Interstitial Fe in 3C-SiC (space group F-43m) (in the lowest form on its migration path) was studied in PBEsol (remark: not checked against measurements), where its relaxation volume (charge 0) equals 8.9 Å³.
Within HSE06 on r2SCAN+rVV10 geometries, Sr-doped polar orthorhombic ZrO₂ (Pca2₁) with Sr on 3.12% of cation sites and charge-compensating vacancies on 1.56% of O sites ((111) epitaxial film, biaxial strain of +1%, alloy modelled by one Zr₃₁SrO₆₃ SQS, spatially uniform switching via a tetragonal structure) (remark: not checked against measurements) is found to have a switching barrier of 27.0 meV per formula unit.
Within HSE06-D3(BJ)//r2SCAN+rVV10, the etch step (*Si)2(*SiH)SiBr + HF(g) → (*Si)2SiBrF + *SiH2 (HF breaking the Si-Si dimer bond) on hydrogen-passivated Si(100)-2×1 surface with one hydrogen atom on each dimer atom (in-plane cell area of 1.18 nm²) (remark: its k-points omit Γ, so the gap may be too wide) is found to have a calculated gap of the thin slab with its surface states (before the step) of 2.10 eV, a highest occupied level of the slab (before the step, relative to vacuum) of -5.72 eV, a lowest unoccupied level of the slab (before the step, relative to vacuum) of -3.61 eV, a calculated gap of the thin slab with its surface states (at the transition state) of 2.14 eV and a calculated gap of the thin slab with its surface states (with the products adsorbed) of 2.15 eV.
vacancy–substitutional complex V_Te–Ti_Mo in a freestanding 2H-MoTe₂ sheet was studied in r2SCAN+rVV10 (remark: not checked against measurements), where its binding energy (positive if they attract) (between neutral defects) equals 0.31 eV.
Within LAK on r2SCAN geometries, an In atom (neighbours O at 2.10, 2.10, 2.10, 2.13 and 2.24 Å; nearest metal Zn at 3.10 Å; 4.71 Å from the defect) at an O vacancy (charge +1; the missing O was bonded to 2 In and 1 Ga; nearest metals Ga at 1.7 Å, In at 2.1 Å, In at 2.4 Å, Ga at 3.4 Å and Zn at 3.5 Å) in amorphous phase of In-Ga-Zn-O with 3:1:2 cation stoichiometry (remark: a learned potential made the glass; this form is never the stable one in HSE06) is found to have a net s spin on the atom (in its PAW sphere) of 0.004 electrons, a net p spin on the atom (in its PAW sphere) of 0.004 electrons and a net d spin on the atom (in its PAW sphere) of 0.001 electrons.
Within r2SCAN+rVV10, a free-standing rock-salt (Fm-3m) MgO(100) slab with 5 cation layers (adsorbate-free) (remark: not checked against measurements) is found to have a mean cation Bader charge in cation layer 1 (counted from the surface, mean of both faces) of 1.68 e, a mean cation Bader charge in cation layer 2 (counted from the surface, mean of both faces) of 1.67 e and a mean cation Bader charge in cation layer 3 (counted from the surface, mean of both faces) of 1.67 e.
The reaction H2(g) + CH3* → H* + CH4(g) (exchange with a surface group; the molecule's H atom bonds to the surface group's C atom, and the rest of the molecule stays on the surface) at a surface In atom on otherwise H-covered InN(0001) (H on three top atoms in four, a neighbouring In bears H, 1.30 nm² cell) was studied in ωB97M-V//r2SCAN+rVV10 (remark: not checked against measurements), where its activation barrier (from the adsorbed state) equals 1.15 eV, its transition-state energy (relative to the separated reactants) equals 0.93 eV, its reverse barrier (from the adsorbed products) equals 1.60 eV and its overall barrier (largest rise from any state to a later one, desorption included) equals 1.15 eV.
The initial uptake of (cyclopentadienyl)tris(dimethylamido)hafnium after the inhibitor methanesulfonic acid (100 Pa; a full layer wherever it stays) on clean W(110) surface versus an a-SiO₂ surface with 4.1 OH groups per nm² (precursor supplied at 10 Pa) was studied in transition-state theory on r2SCAN+rVV10 (no better than guessing on published processes) (remark: this method missed its lab check on sticking probabilities; first steps on ideal surfaces, not a film's selectivity; one patch of a glass that a learned potential made; the limits are for a further step that takes 1 s or no time; the slab has a lower form; this approach missed its lab check on selectivity; uptake on SiO2 is rough; uptake on W(110) is rough), where its lower limit of log10 of the uptake rate on W(110) over that on SiO2 (150 °C) equals -0.7, its lower limit of log10 of the uptake rate on W(110) over that on SiO2 (250 °C) equals -0.9, its upper limit of log10 of the uptake rate on W(110) over that on SiO2 (150 °C) equals 9.6 and its upper limit of log10 of the uptake rate on W(110) over that on SiO2 (250 °C) equals 7.4.
Within r²SCAN, Ce-doped m-Hf₀.₅Zr₀.₅O₂ (P21/c), 6.25 cat% Ce (ε_xx = ε_yy = 0% referred to the polar phase's (001) plane, this phase's own lowest-energy orientation, one SQS realization, Hf₁₅Zr₁₅Ce₂O₆₄) (remark: not checked against measurements) is found to have an energy relative to the polar Pca21 film of -33.4 meV per formula unit.
the elementary step CCHCH(O)CHC* + * → CCHCHCHC* + O* on Ir(111) was studied in harmonic transition-state theory on optB88-vdW//rev-vdW-DF2 (remark: the same calculation in rev-vdW-DF2 missed its lab check on barriers), where its log10 of the forward rate constant in s⁻¹ (200 °C) equals 8.4, its log10 of the forward rate constant in s⁻¹ (300 °C) equals 9.3, its log10 of the forward rate constant in s⁻¹ (400 °C) equals 10.0 and its log10 of the backward rate constant in s⁻¹ (300 °C, per site at unit coverages) equals 1.1.
monolayer phosphorene (free-standing) containing O_P was studied in HSE06 (remark: such sites, shapes and spins missed their lab check), where its net spin moment (charge +1) equals 0.0 μB, its distance from the O atom to its nearest neighbour, P (charge +1) equals 1.61 Å, its Bader charge of the O atom (charge +1) equals -1.53 e, its net spin moment (charge 0) equals 1 μB, its distance from the O atom to its nearest neighbour, P (charge 0) equals 1.67 Å and its Bader charge of the O atom (charge 0) equals -1.55 e.
Within rev-vdW-DF2, the reaction MoBr4* + H* → MoBr3* + HBr* on Si-terminated Mo3Si(110) (remark: this method puts whole depositions too far uphill) is found to have a reaction energy (each species adsorbed separately) of 0.40 eV.
zinc blende AlN with Ca on 4.17% of the cation sites and Zr on 4.17% of the cation sites (stress-free, one quasi-random Al44Ca2Zr2N48 cell) was studied in r2SCAN+rVV10, where its effective coordination number of Al equals 4.0, its mean bond length of Al equals 1.898 Å, its effective coordination number of Zr equals 4.0, its mean bond length of Zr equals 2.052 Å, its effective coordination number of Ca equals 4.0 and its mean bond length of Ca equals 2.216 Å.
Within PBEsol on rescaled r2SCAN geometries, a free-standing 0.71 nm thick (100) film of CoSi2 (space group Fm-3m) (5 atomic layers, both faces Si-terminated, with 7.1 F atoms/nm² adsorbed in an ordered layer on the top face, 300 K, current along [001]) (remark: not checked against measurements) is found to have a ballistic conductance per width (Fermi level shifted by -0.2 eV) of 7.73 G₀/nm, a ballistic conductance per width (Fermi level shifted by -0.1 eV) of 7.00 G₀/nm, a ballistic conductance per width (Fermi level shifted by +0.1 eV) of 7.02 G₀/nm and a ballistic conductance per width (Fermi level shifted by +0.2 eV) of 6.93 G₀/nm.
Within B2GP-PLYP-D3(BJ)//ωB97X-D3(BJ), gaseous MnI2⁺ (quintet, cation of: manganese diiodide) is found to have an electronic energy of the septet relative to the quintet of 0.14 eV.
vacant O site near the boundary between non-crystalline HfO₂ and non-crystalline In₂O₃ (2.4 Å into the amorphous In2O3 from interface 1, total charge +1, reaction: H in the O vacancy → the vacancy + H on a nearby anion) was studied in HSE06 + transition-state theory with a kT/h prefactor (remark: one path at one site in one model; an end point may not be fully relaxed; may include a change elsewhere in the stack; not checked against measurements), where its log10 of the zero-point-corrected forward rate per second (at 125 °C) equals -3.9 and its log10 of the zero-point-corrected forward rate per second (at 400 °C) equals 3.2.
An O atom (bonded to 3 In and 1 Zn; 3.43 Å from the defect) at an O vacancy holding one H (charge +1; as H on metal; the missing O was bonded to 1 In and 3 Zn; nearest metals Zn at 1.9 Å, Zn at 2.3 Å, In at 2.6 Å, Zn at 2.9 Å and Ga at 3.2 Å) in a-InGaZnO₄ cooled at a rate of 270 × 10¹² K/s was studied in LAK on r2SCAN geometries (remark: such values missed their lab check; a learned potential made the glass; includes a lasting rearrangement of the glass), where its quadrupole coupling C_Q of ¹⁷O equals 2.81 MHz.
Si–Ge bond cleavage in Si(GeH₃)₂(OH)-GeH₃ (a cluster model of SiGe) by HF₂⁻ in aqueous solution (plus 3 explicit H2O, etchant conc. 1 M, proceeding associatively) was studied in ωB97M-V/SMD//B3LYP-D4 (remark: this method missed its lab check), where its Gibbs energy of the product complex relative to the separated reactants (25 °C) equals -71.1 kJ/mol.
Within r2SCAN+rVV10, a shorted capacitor of wurtzite AlN (0001) between NiSi2(110) electrodes (8 cation planes thick, fluorite-type NiSi2 strained to fit the film, abrupt single-domain model) (remark: not checked against measurements; an electrode reconstructed) is found to have an out-of-plane polarization in the film's middle as a share of the bulk's of 101 %.
CH3C(CH2)CH3 adsorbed on Ru(10-15) was studied in r2SCAN+rVV10//rev-vdW-DF2 (remark: the same calculation in rev-vdW-DF2 missed its lab check), where its adsorption energy (negative if bound) equals -2.09 eV and its formation energy (against CH4(g) and H2(g)) equals 1.61 eV.
Within scalar-relativistic Hartree-Fock, a pair of neutral Xe and Tl atoms in vacuum (lowest electronic state found, relative to the separated-atom limit) (remark: not checked against measurements) is found to have an interaction energy (0.4 Å apart) of 9242.8 eV, an interaction energy (0.45 Å apart) of 6501.2 eV, an interaction energy (0.5 Å apart) of 4735.3 eV, an interaction energy (0.6 Å apart) of 2674.5 eV, an interaction energy (0.7 Å apart) of 1565.3 eV and an interaction energy (0.8 Å apart) of 962.8 eV.
The band of the bend of GaH bonded to three N (mixed with the skeletal bend at NH bonded to three Ga; one mode per cell) at the reacting site before the step H* + H* → H2(g) (at two bonded surface atoms (Ga-H and N-H)) on otherwise clean GaN(10-10) (1.3 nm² cell) was studied in PBEsol, where its harmonic wavenumber equals 615 cm-1.
Within rev-vdW-DF2, hfac* + NH₃* → Hhfac* + NH₂* on Rh(211) (Hhfac: hexafluoroacetylacetone (enol), hfac: hexafluoroacetylacetonate) (remark: not checked against measurements) is found to have a reaction energy (each species adsorbed separately) of -0.20 eV.
wurtzite Al₀.₇₅Sc₀.₂₅N co-doped with Zn (8.33% of cation sites) and Ti (8.33% of cation sites) (stress-free, Al₂₈Sc₁₂Ti₄Zn₄N₄₈ SQS supercell, one configuration, monodomain) was studied in r²SCAN (remark: the same calculation in r2SCAN+rVV10 missed its lab check), where its piezoelectric constant d33 equals 18.1 pm/V, its piezoelectric constant d31 equals -6.6 pm/V, its piezoelectric constant d15 equals -2.3 pm/V and its piezoelectric constant d33,f of a clamped film (along c) equals 10.39 pm/V.